DFT results

- Mg4ZnSeTe4 (Imm2, no. 44): r²SCAN hole effective mass (harmonic mean over directions) 0.491 m0
- Sc4GaC2Pb (P-6m2): GGA-PBEsol average DOS within approximately ±0.2 eV of the Fermi level 0.362 states/eV per atom, shear modulus (VRH average) 63.86 GPa, VRH Young's modulus 156.4 GPa, second-order elastic constant C11 198.7 GPa, second-order elastic constant C12 61.33 GPa, second-order elastic constant C13 37.32 GPa